Calculated properties

## NbSiSb (P4/nmm), Bi substituting for Sb, 1 in 8
r2SCAN+rVV10 results
near-Fermi-level density of states (DOS, window half-width ≈ 0.4 eV): 0.210 states/eV per atom

## Ca2Pd4ZnGe3 (P-4m2, No. 115), Ag on the Pd site (AgPd) (site 1 of 3), 1 in 16
SOGGA11 results
near-Fermi-level density of states (DOS, window half-width ≈ 0.4 eV): 0.496 states/eV per atom

## Ti5Si3 (I4/mcm, No. 140), neutral B interstitial defect (B_i), 32-atom cell
r²SCAN results
near-Fermi-level density of states (DOS, window half-width ≈ 0.4 eV): 0.918 states/eV per atom

## MgNiSi (Pnma)
HSE results
near-Fermi-level density of states (DOS, window half-width ≈ 0.4 eV): 0.274 states/eV per atom

## KV3Sb5 (P6/mmm, No. 191), Si on the Sb site (Si_Sb) (3-fold site), 1 in 15
TM results
near-Fermi-level density of states (DOS, window half-width ≈ 0.4 eV): 0.561 states/eV per atom

## Ba2SrCa (F-43m), Zr substituting for Ca, 1 in 8
HSE results
near-Fermi-level density of states (DOS, window half-width ≈ 0.4 eV): 1.181 states/eV per atom

## Ge2Si5C (Amm2, No. 38)
DFT-LDA results
near-Fermi-level density of states (DOS, window half-width ≈ 0.4 eV): 0.121 states/eV per atom

## TiFeCoGa (F-43m, No. 216), neutral Fe-site vacancy (VFe), 32-atom cell
r²SCAN results
near-Fermi-level density of states (DOS, window half-width ≈ 0.4 eV): 0.364 states/eV per atom

## CoRhPtAl4 (C2/m)
HSE results
near-Fermi-level density of states (DOS, window half-width ≈ 0.4 eV): 0.257 states/eV per atom
energy relative to the composition-weighted average of Co2PtAl4 and Rh2PtAl4 in their R-3m forms: 7.090 meV per atom

## Hf2Pt9Pd (P4/mmm, No. 123), neutral C interstitial defect (C_i), 24-atom cell
r2SCAN-L results
remark: doubtful
near-Fermi-level density of states (DOS, window half-width ≈ 0.4 eV): 0.540 states/eV per atom

## keithconnite (Pd20Te7), Zn on the Pd site (ZnPd) (site 3 of 4), 1 in 20
r2SCAN+SOC results
near-Fermi-level density of states (DOS, window half-width ≈ 0.4 eV): 0.421 states/eV per atom

## L12 FePd3, Sc on the Pd site (ScPd), 1 in 24
optPBE-vdW results
near-Fermi-level density of states (DOS, window half-width ≈ 0.4 eV): 0.989 states/eV per atom
spin polarization around the Fermi energy: -57.46 %
M_tot per cell: 30.69 μ_B
maximum local spin moment: 3.148 μ_B